Calculated properties

[ωB97M-V//ωB97X-D3(BJ)] the gas-phase dissociation Cu(NMe2)2⁺ → Cu(NMe2) + NMe2⁺ (rearranged) (remark: not checked against measurements; the double hybrid and the other functionals disagree; a ground state's spin is unsure; spin-contaminated): 0 K dissociation energy = 1.81 eV
[ωB97M-V//ωB97X-D3(BJ)] the gas-phase dissociation Si(allyl)(OMe)3⁺ → Si(OMe)3 + allyl⁺ (remark: not checked against measurements): 0 K dissociation energy = 3.27 eV
[ωB97M-V//ωB97X-D3(BJ)] gas-phase dissociation Hf(NMe2)2(OMe)⁺ → Hf(NMe2)(OMe) + NMe2⁺ (rearranged) (remark: not checked against measurements): 0 K dissociation energy = 3.94 eV
[ωB97M-V//ωB97X-D3(BJ)] gas-phase dissociation SbCl2(NEtMe)⁺ → SbCl2 + NEtMe⁺ (rearranged) (remark: not checked against measurements; the ion is at best metastable): 0 K dissociation energy = -0.48 eV
[ωB97M-V//ωB97X-D3(BJ)] gas-phase dissociation BMe2(SiMe3)⁺ → BMe2⁺ + SiMe3 (remark: not checked against measurements): 0 K dissociation energy = 1.65 eV
[ωB97M-V//ωB97X-D3(BJ)] the gas-phase dissociation SeMe(NHtBu)⁻ (in loosely held pieces) → SeMe + NHtBu⁻ (remark: not checked against measurements; the ion is at best metastable): 0 K dissociation energy = 1.47 eV
[ωB97M-V//ωB97X-D3(BJ)] the gas-phase dissociation ZnCl(dmae)⁺ (rearranged) → ZnCl + dmae⁺ (rearranged), dmae: 2-dimethylaminoethoxo (remark: not checked against measurements): 0 K dissociation energy = 0.69 eV
[ωB97M-V//ωB97X-D3(BJ)] gas-phase dissociation MnCp(CO)(NH3)⁺ → MnCp(NH3) + CO⁺ (remark: not checked against measurements; a ground state's spin is unsure): 0 K dissociation energy = 9.56 eV
[ωB97M-V//ωB97X-D3(BJ)] gas-phase dissociation Fe(CO)3(NCMe)⁻ (rearranged) → Fe(CO)2(NCMe)⁻ + CO, NCMe: acetonitrile (remark: not checked against measurements; the ion may have a lower form; spin-contaminated): 0 K dissociation energy = 1.19 eV
[ωB97M-V//ωB97X-D3(BJ)] gas-phase dissociation AsMe2(OtBu)⁺ → AsMe2⁺ + OtBu (remark: not checked against measurements): 0 K dissociation energy = 2.93 eV
[ωB97M-V//ωB97X-D3(BJ)] gas-phase dissociation NbF5(NHMe2)⁻ → NbF4(NHMe2) + F⁻ (remark: not checked against measurements): 0 K dissociation energy = 3.48 eV
[ωB97M-V//ωB97X-D3(BJ)] gas-phase dissociation BMe3(SMe2)⁻ (in loosely held pieces) → BMe2(SMe2)⁻ (as loosely held pieces) + CH3 (remark: not checked against measurements; the ion is at best metastable; a dipole-bound anion wouldn't show in this basis): 0 K dissociation energy = 2.57 eV
[ωB97M-V//ωB97X-D3(BJ)] the gas-phase dissociation Co(acac)(C4H6)⁺ → Co(acac) + 1,3-C4H6⁺, acac: acetylacetonato, ligand: butadiene (remark: not checked against measurements; a ground state's spin is unsure): 0 K dissociation energy = 4.17 eV
[ωB97M-V//ωB97X-D3(BJ)] the gas-phase dissociation Ti(SiH3)(NMe2)3⁻ → Ti(NMe2)3⁻ + SiH3 (remark: not checked against measurements; a ground state's spin is unsure): 0 K dissociation energy = 3.30 eV
[ωB97M-V//ωB97X-D3(BJ)] gas-phase dissociation Mg(OH)(dmap)⁺ (rearranged) → Mg(OH)⁺ + dmap, dmap: 1-dimethylamino-2-propoxo (remark: not checked against measurements): 0 K dissociation energy = 4.20 eV
[ωB97M-V//ωB97X-D3(BJ)] gas-phase dissociation SiF3(iPr-amd)⁺ → SiF2(iPr-amd) + F⁺, iPr-amd: N,N'-diisopropylacetamidinato (remark: not checked against measurements): 0 K dissociation energy = 16.17 eV
[ωB97M-V//ωB97X-D3(BJ)] gas-phase dissociation TiCl3(dmae)⁺ (rearranged) → TiCl2(dmae)⁺ + Cl, dmae: 2-dimethylaminoethoxo (remark: not checked against measurements): 0 K dissociation energy = 1.98 eV
[ωB97M-V//ωB97X-D3(BJ)] gas-phase dissociation TeCl(SMe)⁺ → TeCl + SMe⁺ (rearranged) (remark: not checked against measurements): 0 K dissociation energy = 1.68 eV
[ωB97M-V//ωB97X-D3(BJ)] gas-phase dissociation MnCp(CO)2(NCMe)⁺ → Mn(CO)2(NCMe)⁺ (rearranged) + Cp, NCMe: acetonitrile (remark: not checked against measurements; the double hybrid and the other functionals disagree): 0 K dissociation energy = 3.08 eV
[ωB97M-V//ωB97X-D3(BJ)] gas-phase dissociation Y(NH2)(OEt)2⁺ → Y(NH2)(OEt)⁺ + OEt (remark: not checked against measurements; a structure keeps a stray imaginary mode): 0 K dissociation energy = 2.20 eV